Simulation summary

Calculations on monoclinic ordered ScTa₀.₅Nb₀.₅O₄ (No. 5) with SevenNet-0 (machine-learned potential) yield a Voigt–Reuss–Hill shear modulus of 52.18 GPa, a polycrystalline Young's modulus (Hill) of 138.4 GPa, a highest Γ-point phonon frequency of the simulation cell of 775.1 cm^-1, a polycrystalline Poisson's ratio ν (Hill average) of 0.327, a longitudinal acoustic velocity (polycrystalline average) of 5.835 km/s and a polycrystalline shear wave velocity of 2.961 km/s. With GFN1-xTB (tight binding), we obtain for triclinic SnPbSi₃Ge₅ (No. 1) a Voigt–Reuss–Hill shear modulus of 31.33 GPa, a polycrystalline Young's modulus (Hill) of 81.74 GPa, a highest Γ-point phonon frequency of the simulation cell of 334.2 cm^-1, a polycrystalline Poisson's ratio ν (Hill average) of 0.305, a longitudinal acoustic velocity (polycrystalline average) of 4.698 km/s and a polycrystalline shear wave velocity of 2.490 km/s. Calculations on tetragonal TiMoCoAu (No. 99) with SevenNet-l3i5 (machine-learned potential) yield a Voigt–Reuss–Hill shear modulus of 35.20 GPa, a polycrystalline Young's modulus (Hill) of 98.46 GPa, a C11 of 197.5 GPa, a C12 of 158.1 GPa, a C13 of 149.3 GPa and a C33 of 166.9 GPa. Calculations on Pd4SiGe3 (Pm) with PET-OMAD-S (machine-learned potential) yield a Voigt–Reuss–Hill shear modulus of 49.57 GPa, a polycrystalline Young's modulus (Hill) of 133.1 GPa, a highest Γ-point phonon frequency of the simulation cell of 335.5 cm^-1, an energy of mixing ΔE_mix (reference states: PdGe and PdSi, both in space group Pnma) of 3.651 meV atom⁻¹, a polycrystalline Poisson's ratio ν (Hill average) of 0.343 and a longitudinal acoustic velocity (polycrystalline average) of 4.796 km/s. With PET-OMat-S (machine-learned potential), we obtain for LaYCo4Au4As4 (Pm) a Voigt–Reuss–Hill shear modulus of 24.22 GPa, a polycrystalline Young's modulus (Hill) of 66.86 GPa and a highest Γ-point phonon frequency of the simulation cell of 250.5 cm^-1. Calculations on orthorhombic Cd₂ZnTe₃ (No. 36) with bond-order (force field) yield a Voigt–Reuss–Hill shear modulus of 19.72 GPa, a polycrystalline Young's modulus (Hill) of 51.28 GPa, a polycrystalline Poisson's ratio ν (Hill average) of 0.300, a longitudinal acoustic velocity (polycrystalline average) of 3.429 km/s, a polycrystalline shear wave velocity of 1.831 km/s and an elastic-constant Debye temperature TD of 192.5 K. Calculations on RuFe2Pd (P4/mmm) with MACE-MPA-0 (machine-learned potential) (remark: not the ground state) yield a Voigt–Reuss–Hill shear modulus of 44.64 GPa, a polycrystalline Young's modulus (Hill) of 123.0 GPa, a C11 of 185.4 GPa, a C12 of 169.3 GPa, a C13 of 159.0 GPa and a C33 of 168.1 GPa. With MACE-MPA-0 (machine-learned potential), we obtain for triclinic ordered Sn₀.₂₅Ge₀.₂₅Si₀.₅O₂ (No. 1) a Voigt–Reuss–Hill shear modulus of 23.17 GPa, a polycrystalline Young's modulus (Hill) of 57.44 GPa, a highest Γ-point phonon frequency of the simulation cell of 1122 cm^-1, an energy of mixing ΔE_mix (reference states: SnSiO₄ and GeSiO₄, both in space group C2) of -7.080 meV atom⁻¹, a polycrystalline Poisson's ratio ν (Hill average) of 0.239 and a longitudinal acoustic velocity (polycrystalline average) of 4.801 km/s. With DFT (r2SCAN), we obtain for MgGe2O5 (Cmcm) a Voigt–Reuss–Hill shear modulus of 81.78 GPa, a polycrystalline Young's modulus (Hill) of 214.2 GPa, a polycrystalline Poisson's ratio ν (Hill average) of 0.310, a longitudinal acoustic velocity (polycrystalline average) of 7.783 km/s, a polycrystalline shear wave velocity of 4.085 km/s and an elastic-constant Debye temperature TD of 619.8 K. Calculations on AlGa3Sb2As2 (Fmm2) with DFT (PBE) (remark: doubtful) yield a Voigt–Reuss–Hill shear modulus of 26.35 GPa, a polycrystalline Young's modulus (Hill) of 67.15 GPa, a polycrystalline Poisson's ratio ν (Hill average) of 0.274, an estimated Vickers hardness (empirical correlation) of 3.979 GPa, a longitudinal acoustic velocity (polycrystalline average) of 4.171 km/s and a polycrystalline shear wave velocity of 2.326 km/s. Calculations on trigonal HfZrTiN₃ (No. 156) with SevenNet-0 (machine-learned potential) yield a Voigt–Reuss–Hill shear modulus of 106.7 GPa, a polycrystalline Young's modulus (Hill) of 282.8 GPa, a C11 of 410.9 GPa, a C12 of 195.3 GPa, a C13 of 217.9 GPa and a C33 of 347.7 GPa. Calculations on monoclinic Mg₆Al₂ScGaO₁₂ (No. 6) with MACE-MPA-0 (machine-learned potential) yield a Voigt–Reuss–Hill shear modulus of 35.93 GPa, a polycrystalline Young's modulus (Hill) of 99.47 GPa, a highest Γ-point phonon frequency of the simulation cell of 754.0 cm^-1, an energy of mixing ΔE_mix (reference states: Mg₃AlGaO₆ and Mg₃AlScO₆, both in space group R3m) of -4.217 meV atom⁻¹, a polycrystalline Poisson's ratio ν (Hill average) of 0.384 and a longitudinal acoustic velocity (polycrystalline average) of 7.612 km/s. Calculations on FePtPd2Ni2 (C2) with MACE-MPA-0 (machine-learned potential) yield a Voigt–Reuss–Hill shear modulus of 78.93 GPa, a polycrystalline Young's modulus (Hill) of 208.0 GPa, a polycrystalline Poisson's ratio ν (Hill average) of 0.318, a longitudinal acoustic velocity (polycrystalline average) of 5.016 km/s, a polycrystalline shear wave velocity of 2.594 km/s and an elastic-constant Debye temperature TD of 361.2 K. With DFT (PBEsol), we obtain for In4GaAs5 (R3m) a Voigt–Reuss–Hill shear modulus of 27.03 GPa, a polycrystalline Young's modulus (Hill) of 70.07 GPa, a C11 of 97.49 GPa, a C12 of 40.33 GPa, a C13 of 32.68 GPa and a C33 of 109.4 GPa. With MACE-MPA-0 (machine-learned potential), we obtain for hexagonal VReB₄ (No. 187) a Voigt–Reuss–Hill shear modulus of 159.7 GPa, a polycrystalline Young's modulus (Hill) of 395.5 GPa, a C11 of 432.3 GPa, a C12 of 166.1 GPa, a C13 of 108.5 GPa and a C33 of 653.5 GPa. Calculations on GaBAl2N2P2 (Pm) with PET-OMAD-S (machine-learned potential) yield a Voigt–Reuss–Hill shear modulus of 73.82 GPa, a polycrystalline Young's modulus (Hill) of 187.9 GPa, a highest Γ-point phonon frequency of the simulation cell of 824.5 cm^-1, an energy of mixing ΔE_mix (reference states: GaAlNP and BAlNP, both in space group Pmc21) of 36.11 meV atom⁻¹, a polycrystalline Poisson's ratio ν (Hill average) of 0.273 and an estimated Vickers hardness (empirical correlation) of 11.15 GPa. Calculations on trigonal ordered Hg₀.₅Zn₀.₅S (No. 156) with PET-MAD-S 1.6 (machine-learned potential) yield a Voigt–Reuss–Hill shear modulus of 20.31 GPa, a polycrystalline Young's modulus (Hill) of 54.99 GPa, a C11 of 85.69 GPa, a C12 of 48.63 GPa, a C13 of 44.81 GPa and a C33 of 122.1 GPa. Calculations on CsKSnCl6 (F-43m) with DFT (PBE) yield a Voigt–Reuss–Hill shear modulus of 4.14 GPa, a polycrystalline Young's modulus (Hill) of 10.93 GPa, a C11 of 15.29 GPa, a C12 of 7.49 GPa and a C44 of 4.31 GPa. With PET-OMat-S (machine-learned potential), we obtain for Ta3Nb2C5 (C2/m) a Voigt–Reuss–Hill shear modulus of 174.8 GPa, a polycrystalline Young's modulus (Hill) of 439.6 GPa and a polycrystalline Poisson's ratio ν (Hill average) of 0.257. With DFT (PBE), we obtain for monoclinic Rb₄PdPtC₄ (No. 12) a Voigt–Reuss–Hill shear modulus of 14.70 GPa, a polycrystalline Young's modulus (Hill) of 38.43 GPa, a highest Γ-point phonon frequency of the simulation cell of 1804 cm^-1, an energy of mixing ΔE_mix (reference states: Rb₂PdC₂ and Rb₂PtC₂, both in space group P-3m1) of 0.293 meV atom⁻¹, a polycrystalline Poisson's ratio ν (Hill average) of 0.307 and a longitudinal acoustic velocity (polycrystalline average) of 3.542 km/s. With MACE-MPA-0 (machine-learned potential), we obtain for rhombohedral WSn₃S₈ (No. 166) a Voigt–Reuss–Hill shear modulus of 22.35 GPa, a polycrystalline Young's modulus (Hill) of 55.52 GPa, a C11 of 68.17 GPa, a C12 of 20.68 GPa, a C13 of 14.24 GPa and a C33 of 88.76 GPa. Calculations on tetragonal KLiSnN₂ (No. 115) with WC yield a Voigt–Reuss–Hill shear modulus of 20.75 GPa, a polycrystalline Young's modulus (Hill) of 55.57 GPa, a C11 of 132.3 GPa and a C12 of 35.88 GPa. Calculations on rhombohedral PdPtTe₂ (No. 160) with PET-MAD-S 1.6 (machine-learned potential) yield a Voigt–Reuss–Hill shear modulus of 19.64 GPa, a polycrystalline Young's modulus (Hill) of 52.20 GPa, a C11 of 108.0 GPa, a C12 of 71.51 GPa, a C13 of 28.88 GPa and a C33 of 48.10 GPa. Calculations on rock-salt PbSe (Fm-3m) with DFT (PBE) yield a Voigt–Reuss–Hill shear modulus of 26.53 GPa, a polycrystalline Young's modulus (Hill) of 66.86 GPa, a C11 of 112.9 GPa, a C12 of 13.24 GPa, a C44 of 16.90 GPa and a polycrystalline Poisson's ratio ν (Hill average) of 0.260. As measured, it has a shear modulus of 25.3 GPa (300 K, from measured sound speeds, ultrasonic pulse-echo), a Young's modulus of 65.2 GPa (rock salt, ultrasonic sound velocity), a C11 of 124 GPa (300 K), a C12 of 19 GPa (300 K), a C44 of 15.53 GPa (cubic, single crystal, 298 K) and a Poisson's ratio of 0.27 (polycrystal, PECS sintered).